Relaxed structures from a DFT study of interstitial H in amorphous In-Y oxide (In:Y = 5:1)

They can include metastable forms and reference structures, such as a clean host or a free molecule. Learned potentials proposed many of the starting structures, and made any amorphous part.

A periodic cell (HIn50O90Y10, charge +1), relaxed in r2SCAN:
151
Lattice="12.6738 0 0 0 12.6738 0 0 0 12.6738" pbc="T T T"
In 11.092 11.689 0.012
In 10.942 8.407 0.13
O 5.187 1.301 0.358
In 10.358 5.361 0.519
O 0.514 11.214 0.634
O 3.914 6.71 0.847
O 8.383 1.967 0.94
O 7.244 7.395 0.999
O 9.922 10.126 1.091
O 5.896 4.275 1.187
In 10.416 1.921 1.289
In 1.307 0.36 1.399
O 0.698 2.434 1.357
In 1.792 7.397 1.384
Y 7.689 9.712 1.389
O 12.528 8.397 1.519
O 5.438 9.459 1.469
O 2.557 9.421 1.596
O 10.247 7.116 1.718
O 7.8 11.939 1.815
O 10.944 0.004 1.922
In 3.905 4.711 1.875
O 3.239 12.388 2.042
O 9.064 4.712 2.088
In 5.386 7.439 2.149
In 7.406 3.341 2.221
O 1.802 5.384 2.166
In 4.312 1.368 2.538
In 8.438 6.702 2.669
Y 0.735 10.081 2.757
Y 4.101 10.539 2.863
O 3.189 3.075 2.999
In 9.823 11.062 3.015
O 6.175 1.892 3.113
In 0.785 3.683 3.074
O 10.914 2.566 3.189
O 0.686 12.308 3.302
O 4.373 6.031 3.505
O 1.265 7.848 3.549
O 8.3 9.646 3.503
In 7.393 0.312 3.588
Y 11.673 7.4 3.574
O 6.765 7.144 3.699
O 11.966 5.066 3.758
O 11.427 9.838 3.935
In 11.778 0.869 4.016
O 5.841 11.559 4.048
In 9.987 4.263 4.079
In 2.409 6.321 4.232
O 8.044 3.528 4.254
O 9.438 0.014 4.366
O 9.663 6.52 4.353
O 2.323 10.394 4.352
O 0.781 2.135 4.486
H 4.709 4.259 4.556
O 4.902 8.955 4.631
O 3.696 0.809 4.773
In 6.866 9.765 4.997
O 1.665 4.664 5.163
In 1.913 12.31 5.218
Y 2.664 2.733 5.513
O 4.785 4.032 5.499
Y 5.643 6.732 5.521
O 7.005 1.084 5.664
O 12.216 7.117 5.743
O 12.342 12.415 5.767
In 6.78 3.239 5.869
O 3.397 7.025 5.938
In 3.177 9.186 5.889
In 11.352 10.574 5.883
In 5.139 12.453 5.945
In 12.404 5.029 5.994
O 10.248 4.621 6.248
In 8.971 6.449 6.289
O 9.348 10.7 6.276
O 7.222 5.332 6.445
O 7.371 8.197 6.386
In 8.623 0.023 6.515
O 3.363 11.143 6.733
O 6.622 11.08 6.695
O 1.881 1.032 6.897
O 12.342 3.164 7.167
O 10.242 1.215 7.367
O 12.457 9.869 7.398
In 12.48 1.017 7.497
In 0.287 7.851 7.503
In 8.73 9.299 7.693
O 2.78 3.541 7.808
Y 3.162 5.815 7.814
O 9.838 7.52 7.816
O 2.294 8.652 7.78
O 5.007 0.539 7.925
O 0.908 5.811 7.854
O 6.386 3.202 7.951
In 10.306 3.375 8.006
O 5.237 6.544 7.973
O 7.9 0.182 8.574
In 3.21 1.567 8.553
In 6.806 5.122 8.648
In 2.779 10.521 8.749
In 0.858 3.902 8.783
In 6.18 11.392 8.772
O 8.828 4.491 9.058
In 5.919 8.152 9.086
O 9.871 10.546 9.062
O 11.985 12.287 9.099
In 6.33 1.609 9.26
O 7.374 9.684 9.254
In 9.886 0.104 9.421
O 4.709 9.906 9.368
In 11.921 10.041 9.445
O 0.693 1.907 9.457
O 11.505 4.596 9.497
O 7.603 6.88 9.528
O 12.095 7.844 9.452
O 2.779 12.502 9.627
Y 10.003 6.502 9.833
O 10.12 2.157 9.914
O 2.781 6.041 9.931
O 4.393 2.168 10.287
O 1.2 10.489 10.282
In 0.86 0.025 10.558
Y 0.661 6.455 10.634
O 5.979 12.475 10.599
In 11.875 2.744 10.915
O 5.889 5.088 10.921
In 8.859 10.094 10.873
In 8.844 3.443 10.98
O 7.19 2.276 11.097
O 0.843 4.135 11.098
O 5.439 7.835 11.197
In 4.072 0.297 11.439
O 11.224 10.01 11.43
O 9.297 12.2 11.441
In 4.071 6.143 11.486
O 9.142 8.11 11.468
O 8.876 5.356 11.71
In 7.309 6.739 11.665
O 12.023 0.803 11.894
O 11.493 6.509 11.866
In 5.226 9.784 11.865
In 5.448 3.232 11.98
O 1.723 7.809 11.978
O 3.617 10.963 11.99
O 2.152 0.957 12.138
O 7.148 10.52 12.091
In 1.823 9.903 12.26
In 1.908 3.011 12.421
Y 7.351 0.27 12.494
O 10.658 3.392 12.505
O 3.56 4.166 12.483

A periodic cell (HIn50O90Y10, charge +1), relaxed in HSE06:
151
Lattice="12.6738 0 0 0 12.6738 0 0 0 12.6738" pbc="T T T"
In 11.098 11.686 0.013
In 10.943 8.399 0.148
O 5.177 1.292 0.326
In 10.352 5.339 0.506
O 0.524 11.215 0.655
O 3.926 6.716 0.835
O 8.336 1.956 0.96
O 7.256 7.398 0.992
O 9.918 10.127 1.114
O 5.88 4.254 1.202
In 10.341 1.914 1.326
In 1.354 0.345 1.385
O 0.777 2.421 1.359
In 1.795 7.418 1.395
Y 7.698 9.742 1.417
O 5.436 9.434 1.523
O 12.514 8.395 1.556
O 2.556 9.438 1.592
O 10.253 7.085 1.713
O 7.735 11.936 1.78
O 10.934 0.008 1.915
In 3.901 4.718 1.868
O 3.281 12.385 2.034
O 9.062 4.694 2.081
In 5.412 7.399 2.141
In 7.385 3.338 2.239
O 1.822 5.408 2.16
In 4.314 1.378 2.532
In 8.449 6.677 2.659
Y 0.739 10.077 2.766
Y 4.094 10.538 2.897
O 3.213 3.085 2.993
In 0.84 3.71 3.047
In 9.845 11.057 3.034
O 6.178 1.863 3.098
O 10.849 2.516 3.222
O 0.731 12.314 3.296
O 4.375 6.038 3.501
O 8.281 9.696 3.521
In 7.369 0.279 3.572
Y 11.689 7.37 3.573
O 1.277 7.836 3.55
O 11.965 5.035 3.736
O 6.777 7.114 3.684
In 11.86 0.892 3.982
O 11.437 9.862 3.957
In 9.982 4.251 4.078
O 5.813 11.564 4.062
O 8.016 3.581 4.255
In 2.436 6.337 4.252
O 9.672 6.515 4.343
O 2.33 10.382 4.354
O 9.351 12.644 4.357
O 0.792 2.182 4.457
H 4.712 4.269 4.575
O 4.923 8.965 4.687
O 3.683 0.817 4.783
In 6.87 9.804 5.026
O 1.676 4.674 5.141
In 1.94 12.295 5.247
Y 2.66 2.74 5.508
O 4.78 3.996 5.501
Y 5.666 6.784 5.53
O 6.997 1.112 5.664
O 12.229 7.086 5.738
O 12.346 12.436 5.746
In 6.776 3.254 5.874
In 3.188 9.197 5.908
In 11.349 10.609 5.894
In 5.147 12.496 5.945
In 12.415 5.01 5.968
O 3.42 7.028 5.958
O 10.253 4.616 6.233
In 8.986 6.446 6.273
O 9.367 10.731 6.337
O 7.224 5.361 6.443
O 7.401 8.221 6.37
In 8.607 0.044 6.511
O 6.624 11.128 6.686
O 3.326 11.17 6.717
O 1.863 1.055 6.891
O 12.339 3.175 7.155
O 10.234 1.236 7.361
O 12.376 9.826 7.41
In 12.464 1.03 7.488
In 0.273 7.835 7.501
O 2.249 8.69 7.749
In 8.754 9.294 7.707
O 2.771 3.55 7.823
Y 3.167 5.82 7.838
O 9.816 7.499 7.821
O 5.003 0.566 7.915
O 0.926 5.807 7.855
O 6.429 3.218 7.961
In 10.312 3.379 7.998
O 5.242 6.552 7.994
In 3.212 1.576 8.539
O 7.908 0.187 8.572
In 6.825 5.145 8.623
In 2.776 10.532 8.737
In 0.839 3.904 8.778
In 6.188 11.387 8.765
O 8.841 4.505 9.041
In 5.912 8.166 9.108
O 9.873 10.524 9.109
O 11.969 12.284 9.066
O 7.379 9.683 9.241
O 4.709 9.903 9.215
In 6.329 1.613 9.252
In 9.883 0.093 9.425
O 0.656 1.914 9.444
O 11.499 4.577 9.497
O 7.59 6.881 9.547
O 12.104 7.823 9.455
In 11.915 10.024 9.464
O 2.767 12.513 9.601
Y 10.009 6.5 9.836
O 10.111 2.152 9.915
O 2.785 6.074 9.954
O 4.393 2.161 10.275
O 1.197 10.503 10.267
In 0.85 0.029 10.517
O 5.984 12.482 10.574
Y 0.662 6.456 10.66
In 11.86 2.729 10.922
In 8.836 3.45 10.939
In 8.833 10.084 10.885
O 5.897 5.092 10.959
O 7.189 2.291 11.086
O 0.836 4.115 11.095
O 5.434 7.849 11.204
In 4.078 0.278 11.406
O 9.291 12.176 11.445
In 4.094 6.123 11.488
O 9.155 8.112 11.466
O 11.262 9.997 11.465
O 8.883 5.344 11.697
In 7.32 6.737 11.665
O 12.033 0.77 11.851
O 11.49 6.5 11.875
O 3.626 10.919 11.917
In 5.447 3.221 11.983
O 1.672 7.834 12.006
In 5.213 9.726 12.015
O 2.163 0.936 12.113
O 7.123 10.495 12.105
In 1.807 9.918 12.251
In 1.926 2.985 12.383
Y 7.334 0.269 12.483
O 10.653 3.358 12.528
O 3.559 4.154 12.483

A periodic cell (HIn50O90Y10, charge -1), relaxed in r2SCAN:
151
Lattice="12.6738 0 0 0 12.6738 0 0 0 12.6738" pbc="T T T"
In 1.8 3.289 0.002
In 11.096 11.674 0.014
In 11.029 8.428 0.237
O 5.234 1.265 0.32
In 10.41 5.406 0.576
O 8.58 2.091 0.694
O 0.518 11.181 0.666
O 3.905 6.738 0.83
O 7.171 7.415 1.07
O 9.953 10.105 1.115
In 10.653 1.977 1.22
O 5.938 4.207 1.174
In 1.232 0.394 1.303
In 1.773 7.233 1.291
Y 7.695 9.684 1.325
O 0.405 2.363 1.401
O 1.608 4.957 1.412
O 5.449 9.543 1.365
O 2.54 9.298 1.745
In 3.973 4.765 1.839
O 10.231 7.157 1.782
O 12.597 8.344 1.767
O 7.818 11.941 1.78
O 10.854 0.01 1.873
In 7.513 3.302 2.145
O 9.09 4.742 2.096
O 3.149 12.564 2.059
In 5.226 7.643 2.312
In 4.376 1.468 2.447
In 8.366 6.702 2.682
Y 4.117 10.689 2.731
O 6.301 1.811 2.937
O 3.159 3.117 2.852
H 1.193 6.597 2.973
Y 0.821 10.094 2.97
In 9.809 11.018 3.025
In 0.841 3.713 3.056
O 10.759 2.539 3.229
O 0.531 12.34 3.197
O 4.128 6.15 3.427
O 8.224 9.617 3.474
In 7.409 0.243 3.602
O 11.935 5.03 3.747
O 6.671 7.016 3.736
Y 11.621 7.407 3.677
In 11.658 0.879 3.993
O 11.402 9.849 3.971
O 5.825 11.552 4.033
In 9.937 4.269 4.108
O 7.975 3.589 4.222
O 4.776 8.993 4.266
O 2.526 10.882 4.342
O 0.877 2.094 4.431
O 9.62 6.535 4.355
In 2.322 6.617 4.404
O 9.453 12.65 4.364
O 1.367 8.498 4.614
O 3.864 1.033 4.746
In 1.876 0.14 4.857
In 6.732 9.638 4.95
O 1.662 4.724 5.005
Y 2.983 3.008 5.493
Y 5.605 6.325 5.497
O 7.024 1.065 5.627
O 4.877 4.152 5.563
O 12.342 12.505 5.729
O 12.007 7.01 5.823
In 3.065 9.271 5.751
In 6.742 3.214 5.863
In 11.455 10.629 5.907
In 5.109 12.399 5.909
In 12.403 4.955 5.974
O 3.554 7.064 6.006
O 10.232 4.579 6.263
In 9.001 6.461 6.322
O 9.463 10.73 6.303
O 7.375 8.184 6.375
O 7.326 5.277 6.542
In 8.605 12.662 6.527
O 6.73 11.07 6.631
O 1.984 1.091 6.833
O 3.776 10.88 6.898
O 12.348 3.153 7.161
O 10.248 1.203 7.402
In 0.303 7.847 7.433
O 12.528 9.88 7.419
In 12.561 1.023 7.474
In 8.736 9.33 7.637
O 2.847 3.625 7.811
O 0.955 5.803 7.761
O 2.308 8.576 7.799
O 5.044 0.52 7.878
Y 3.195 5.979 7.902
O 9.811 7.536 7.868
O 6.565 3.128 7.975
In 10.3 3.362 8.052
O 5.319 6.458 8.064
In 3.247 1.571 8.508
O 7.922 0.105 8.59
In 0.921 3.914 8.739
In 6.888 5.051 8.723
In 6.127 11.346 8.7
In 2.826 10.425 8.77
In 6.003 8.095 9.108
O 9.928 10.507 9.071
O 12.043 12.271 9.087
In 6.374 1.542 9.247
O 8.898 4.464 9.198
O 7.386 9.681 9.213
In 9.939 0.088 9.4
O 0.733 1.895 9.387
O 12.123 7.823 9.414
O 11.572 4.621 9.468
O 4.739 9.849 9.522
In 11.982 10.012 9.47
O 7.675 6.852 9.6
O 2.816 12.487 9.61
Y 9.999 6.49 9.868
O 10.164 2.138 9.974
O 2.794 6.168 10.006
O 4.451 2.143 10.216
O 1.258 10.487 10.319
In 0.912 0.048 10.547
Y 0.652 6.449 10.629
O 5.94 12.406 10.582
In 8.891 10.059 10.845
In 11.962 2.754 10.864
O 5.965 5.059 10.916
O 0.92 4.133 11.018
O 7.206 2.229 11.068
In 8.901 3.363 11.176
O 5.502 7.822 11.224
In 4.039 0.34 11.438
O 9.34 12.165 11.412
In 4.165 6.107 11.494
O 11.283 9.967 11.466
O 9.153 8.117 11.562
In 7.345 6.735 11.743
O 8.898 5.337 11.8
In 5.25 9.847 11.755
O 12.055 0.785 11.885
In 5.475 3.195 11.937
O 11.528 6.563 11.921
O 1.586 7.877 12
O 7.195 10.529 12.045
O 2.144 1.153 12.143
O 3.628 11.011 12.146
In 1.848 9.913 12.342
O 3.659 4.147 12.414
Y 7.4 0.257 12.456
O 10.832 3.494 12.479

A periodic cell (HIn50O90Y10, charge -1), relaxed in HSE06:
151
Lattice="12.6738 0 0 0 12.6738 0 0 0 12.6738" pbc="T T T"
In 11.112 11.669 0.014
In 11.022 8.415 0.246
O 5.235 1.273 0.307
In 10.389 5.375 0.553
O 0.533 11.193 0.672
O 8.48 2.029 0.82
O 3.912 6.739 0.82
O 7.204 7.434 1.054
O 9.935 10.099 1.124
O 5.906 4.193 1.198
In 1.266 0.393 1.296
In 10.515 1.962 1.267
In 1.788 7.261 1.307
O 0.464 2.36 1.395
O 1.642 4.957 1.418
O 5.431 9.525 1.389
Y 7.667 9.723 1.35
O 2.533 9.316 1.738
In 3.946 4.77 1.836
O 10.245 7.118 1.767
O 12.587 8.349 1.785
O 7.751 11.935 1.768
O 10.852 0.009 1.861
O 3.186 12.552 2.049
O 9.078 4.726 2.091
In 7.463 3.313 2.194
In 5.247 7.619 2.295
In 4.376 1.469 2.439
In 8.38 6.695 2.666
Y 4.117 10.674 2.771
O 3.185 3.117 2.868
O 6.271 1.809 2.988
In 0.864 3.71 3.04
H 1.189 6.591 2.966
Y 0.828 10.092 2.974
In 9.818 10.998 3.035
O 10.748 2.518 3.247
O 0.558 12.343 3.19
O 4.104 6.169 3.413
O 8.207 9.635 3.484
In 7.393 0.234 3.596
O 11.936 5.005 3.737
O 6.663 6.928 3.694
Y 11.631 7.381 3.662
In 11.707 0.886 3.966
O 11.409 9.86 3.989
In 9.937 4.267 4.104
O 5.816 11.555 4.055
O 7.976 3.603 4.243
O 9.629 6.541 4.345
O 4.805 8.982 4.312
O 2.526 10.891 4.345
O 9.413 12.619 4.339
O 0.892 2.093 4.416
In 2.316 6.617 4.419
O 1.426 8.51 4.584
O 3.851 1.03 4.777
In 1.885 0.138 4.872
O 1.665 4.717 4.988
In 6.738 9.671 4.978
Y 2.981 3.006 5.482
Y 5.577 6.314 5.464
O 7.034 1.078 5.637
O 4.874 4.146 5.573
O 12.33 12.519 5.718
O 12.099 6.998 5.79
In 3.074 9.273 5.759
In 6.735 3.217 5.871
In 11.446 10.653 5.913
In 5.109 12.407 5.926
In 12.414 4.949 5.955
O 3.545 7.033 6.027
O 10.239 4.594 6.247
In 8.977 6.471 6.297
O 7.43 8.211 6.352
O 9.472 10.769 6.356
In 8.608 0.015 6.528
O 7.302 5.302 6.529
O 6.713 11.087 6.646
O 1.967 1.092 6.842
O 3.757 10.898 6.89
O 12.352 3.166 7.145
O 10.248 1.225 7.394
In 0.312 7.834 7.447
O 12.445 9.832 7.424
In 12.551 1.034 7.468
In 8.77 9.327 7.649
O 2.833 3.614 7.826
O 0.972 5.797 7.781
O 9.813 7.518 7.845
O 2.289 8.624 7.779
O 5.055 0.536 7.885
Y 3.201 5.946 7.922
O 6.582 3.144 7.986
In 10.32 3.371 8.027
O 5.311 6.476 8.088
In 3.262 1.573 8.496
O 7.938 0.12 8.595
In 0.896 3.912 8.746
In 6.886 5.077 8.696
In 6.161 11.358 8.714
In 2.849 10.44 8.767
O 8.903 4.485 9.142
In 6.006 8.107 9.12
O 9.935 10.494 9.111
O 12.036 12.269 9.056
O 7.4 9.678 9.198
In 6.379 1.555 9.255
In 9.946 0.084 9.406
O 0.692 1.906 9.385
O 12.134 7.806 9.425
O 11.558 4.605 9.466
O 4.759 9.862 9.51
In 11.984 10.002 9.483
O 7.673 6.854 9.595
O 2.814 12.505 9.599
Y 10.009 6.505 9.847
O 10.163 2.141 9.953
O 2.795 6.171 10.025
O 4.467 2.144 10.211
O 1.263 10.498 10.299
In 0.913 0.051 10.513
O 5.953 12.428 10.575
Y 0.655 6.45 10.66
In 11.944 2.726 10.891
O 5.977 5.066 10.937
In 8.883 10.061 10.861
O 0.883 4.122 11.038
O 7.229 2.255 11.076
In 8.896 3.412 11.055
O 5.508 7.826 11.223
In 4.045 0.345 11.426
O 9.344 12.156 11.421
In 4.181 6.096 11.493
O 9.177 8.115 11.525
O 11.32 9.957 11.495
In 7.364 6.755 11.73
O 12.069 0.748 11.835
O 8.903 5.341 11.766
In 5.243 9.832 11.766
In 5.484 3.199 11.949
O 11.526 6.544 11.934
O 1.564 7.892 12.023
O 7.179 10.511 12.042
O 2.159 1.147 12.132
O 3.626 10.997 12.093
In 1.837 9.929 12.333
O 3.663 4.142 12.404
Y 7.391 0.267 12.464
O 10.755 3.43 12.489
In 1.812 3.284 12.664

A periodic cell (HIn50O90Y10, charge +1), relaxed in r2SCAN:
151
Lattice="12.6738 0 0 0 12.6738 0 0 0 12.6738" pbc="T T T"
In 11.064 11.689 0.015
In 10.96 8.422 0.165
O 5.178 1.296 0.354
In 10.38 5.39 0.533
O 0.491 11.203 0.624
O 8.448 2.069 0.748
O 3.951 6.765 0.9
O 7.214 7.43 1.075
O 9.932 10.128 1.122
In 10.474 1.953 1.242
O 5.905 4.246 1.162
In 1.225 0.394 1.336
O 0.668 2.482 1.343
In 1.831 7.418 1.427
O 5.442 9.54 1.443
Y 7.682 9.73 1.36
O 12.553 8.387 1.564
O 2.553 9.451 1.642
O 10.257 7.134 1.746
O 7.774 11.977 1.791
O 10.854 0.025 1.895
In 3.96 4.768 1.919
O 9.083 4.742 2.078
O 3.13 12.503 2.121
In 7.456 3.343 2.151
O 1.809 5.426 2.214
In 5.339 7.59 2.308
In 4.335 1.433 2.489
In 8.431 6.73 2.694
Y 0.743 10.095 2.798
Y 4.091 10.631 2.819
O 3.183 3.11 2.967
In 9.815 11.024 3.049
O 6.223 1.902 3.073
In 0.851 3.662 3.109
O 10.893 2.584 3.175
O 0.525 12.315 3.199
O 4.336 6.102 3.513
O 8.255 9.632 3.493
In 7.378 0.289 3.6
Y 11.697 7.394 3.594
O 1.297 7.926 3.644
O 11.993 5.043 3.778
O 6.768 7.066 3.789
In 11.658 0.877 4.005
O 11.429 9.824 3.954
In 9.998 4.29 4.076
O 5.837 11.558 4.061
O 8.059 3.553 4.189
In 2.391 6.332 4.27
O 9.423 0.008 4.361
O 0.88 2.023 4.447
O 9.678 6.523 4.37
O 4.83 8.97 4.377
O 2.332 10.601 4.434
O 3.787 0.896 4.766
In 1.825 12.657 4.914
In 6.792 9.663 4.977
O 1.656 4.637 5.162
Y 2.913 2.88 5.518
Y 5.593 6.404 5.507
O 7.001 1.118 5.675
In 6.69 3.235 5.684
O 4.809 4.131 5.677
O 12.309 12.47 5.73
O 12.228 7.091 5.76
In 3.204 9.204 5.829
In 11.427 10.589 5.896
In 5.128 12.411 5.943
In 12.397 5.005 6.014
O 3.434 7.045 5.95
O 10.251 4.603 6.264
In 8.955 6.439 6.298
O 9.432 10.7 6.276
O 7.358 8.162 6.403
O 7.287 5.207 6.532
In 8.592 12.652 6.524
O 6.759 11.107 6.649
O 1.931 1.02 6.856
O 3.831 10.883 6.919
O 12.344 3.143 7.18
O 10.228 1.192 7.391
O 12.503 9.874 7.423
In 12.518 1.006 7.479
In 0.284 7.844 7.511
In 8.739 9.301 7.65
H 5.19 3.349 7.809
O 9.828 7.5 7.833
O 2.301 8.607 7.76
O 5.001 0.567 7.907
O 2.854 3.564 7.859
O 0.914 5.8 7.876
Y 3.163 5.901 7.86
O 6.134 3.228 8.021
In 10.286 3.345 8.026
O 5.276 6.51 8.017
O 7.871 0.185 8.588
In 3.142 1.515 8.561
In 6.837 5.15 8.729
In 6.108 11.337 8.704
In 0.883 3.893 8.771
In 2.815 10.431 8.774
O 8.751 4.352 9.111
In 5.96 8.125 9.119
O 9.877 10.538 9.053
O 12 12.285 9.1
O 7.372 9.687 9.21
In 6.299 1.511 9.316
In 9.886 0.095 9.403
O 0.757 1.883 9.438
O 11.477 4.571 9.487
O 12.096 7.836 9.459
O 4.721 9.854 9.531
In 11.925 10.033 9.456
O 7.659 6.886 9.591
O 2.785 12.434 9.63
Y 10.007 6.485 9.86
O 10.13 2.127 9.966
O 2.812 6.121 9.974
O 4.363 2.14 10.288
O 1.21 10.451 10.297
O 5.935 12.406 10.587
In 0.863 12.671 10.559
Y 0.683 6.475 10.654
In 8.858 10.076 10.848
In 11.903 2.742 10.892
O 5.889 5.092 10.919
O 7.143 2.262 11.073
In 8.852 3.372 11.101
O 0.871 4.142 11.052
O 5.495 7.83 11.239
O 11.21 10.005 11.436
O 9.299 12.194 11.425
In 4.048 0.285 11.453
In 4.094 6.192 11.543
O 9.14 8.113 11.524
O 8.88 5.335 11.733
In 7.328 6.741 11.744
In 5.231 9.817 11.817
O 12.05 0.809 11.925
O 11.502 6.531 11.869
In 5.417 3.241 11.964
O 1.732 7.818 12.019
O 2.14 0.994 12.119
O 7.168 10.527 12.063
O 3.616 10.988 12.1
In 1.826 9.907 12.287
In 1.914 3.055 12.433
Y 7.356 0.259 12.469
O 10.748 3.441 12.501
O 3.559 4.213 12.513

A periodic cell (HIn50O90Y10, charge +1), relaxed in HSE06:
151
Lattice="12.6738 0 0 0 12.6738 0 0 0 12.6738" pbc="T T T"
In 11.079 11.688 0.02
In 10.957 8.412 0.177
O 5.172 1.299 0.342
In 10.371 5.358 0.507
O 0.504 11.211 0.648
O 8.362 2.012 0.854
O 3.946 6.753 0.869
O 7.244 7.432 1.048
O 9.913 10.128 1.131
O 5.876 4.237 1.184
In 1.279 0.383 1.337
In 10.359 1.943 1.293
O 0.749 2.469 1.348
In 1.824 7.433 1.434
Y 7.659 9.759 1.386
O 5.428 9.509 1.47
O 12.534 8.395 1.59
O 10.269 7.094 1.732
O 2.545 9.459 1.651
O 7.7 11.965 1.773
O 10.853 0.028 1.889
In 3.933 4.774 1.912
O 9.081 4.718 2.061
O 3.178 12.489 2.124
In 7.415 3.353 2.185
O 1.813 5.44 2.208
In 5.368 7.542 2.247
In 4.34 1.438 2.487
In 8.443 6.704 2.672
Y 0.745 10.09 2.812
Y 4.092 10.604 2.859
O 3.211 3.118 2.98
O 6.209 1.892 3.103
In 0.889 3.672 3.095
In 9.824 11.011 3.058
O 10.839 2.55 3.202
O 0.567 12.318 3.2
O 4.314 6.132 3.493
O 8.235 9.666 3.506
In 7.356 0.271 3.589
Y 11.705 7.37 3.59
O 1.29 7.911 3.629
O 6.762 7.009 3.735
O 11.991 5.013 3.764
In 11.717 0.888 3.976
O 11.431 9.844 3.973
In 9.991 4.286 4.072
O 5.817 11.566 4.083
O 8.031 3.615 4.193
In 2.394 6.349 4.287
O 9.365 12.648 4.343
O 0.892 2.034 4.427
O 9.682 6.521 4.354
O 2.336 10.593 4.448
O 4.856 8.973 4.462
O 3.776 0.902 4.794
In 1.84 12.653 4.932
In 6.799 9.701 5.008
O 1.662 4.638 5.136
Y 2.916 2.889 5.511
Y 5.582 6.432 5.476
O 7.004 1.145 5.685
In 6.677 3.25 5.679
O 4.806 4.14 5.688
O 12.302 12.487 5.714
O 12.262 7.065 5.751
In 3.224 9.223 5.865
In 11.415 10.62 5.904
In 12.405 4.992 5.99
O 3.427 7.042 5.973
In 5.128 12.432 5.962
O 10.256 4.605 6.243
In 8.954 6.445 6.274
O 9.437 10.736 6.332
O 7.408 8.184 6.376
In 8.584 0.005 6.523
O 7.274 5.241 6.514
O 6.746 11.137 6.661
O 1.915 1.028 6.859
O 3.811 10.922 6.927
O 12.345 3.153 7.166
O 10.225 1.208 7.383
O 12.417 9.826 7.427
In 12.509 1.017 7.471
In 0.292 7.832 7.507
O 2.276 8.664 7.748
In 8.77 9.295 7.663
H 5.206 3.353 7.826
O 9.82 7.481 7.825
O 5.01 0.591 7.916
O 2.842 3.561 7.87
O 0.938 5.795 7.878
Y 3.174 5.879 7.877
O 6.146 3.246 8.039
In 10.297 3.347 8
O 5.274 6.533 8.03
In 3.154 1.521 8.549
O 7.881 0.195 8.597
In 6.848 5.177 8.686
In 6.144 11.346 8.717
In 0.857 3.896 8.774
In 2.837 10.451 8.786
O 8.749 4.357 9.055
In 5.967 8.135 9.132
O 9.886 10.522 9.095
O 11.995 12.282 9.064
O 7.386 9.681 9.196
In 6.303 1.52 9.328
In 9.893 0.086 9.407
O 0.726 1.894 9.431
O 11.461 4.553 9.48
O 12.115 7.818 9.46
O 4.743 9.866 9.518
In 11.931 10.02 9.471
O 7.658 6.883 9.587
O 2.783 12.454 9.619
Y 10.027 6.496 9.848
O 10.128 2.123 9.947
O 2.817 6.135 9.991
O 4.375 2.137 10.288
O 1.215 10.47 10.29
In 0.861 0.003 10.522
O 5.943 12.417 10.586
Y 0.692 6.483 10.681
In 11.884 2.718 10.907
O 5.907 5.087 10.942
In 8.859 10.073 10.867
In 8.849 3.403 11.003
O 7.164 2.276 11.081
O 0.846 4.127 11.058
O 5.503 7.828 11.237
In 4.054 0.282 11.441
O 9.302 12.181 11.434
In 4.127 6.16 11.531
O 9.168 8.108 11.495
O 11.242 9.997 11.464
O 8.894 5.331 11.696
In 7.353 6.749 11.724
In 5.229 9.8 11.828
O 12.064 0.772 11.87
O 11.505 6.515 11.876
In 5.427 3.234 11.977
O 1.681 7.85 12.043
O 2.15 0.98 12.106
O 7.158 10.502 12.063
O 3.62 10.97 12.059
In 1.817 9.927 12.292
In 1.924 3.033 12.396
Y 7.347 0.257 12.473
O 10.694 3.382 12.511
O 3.559 4.193 12.508
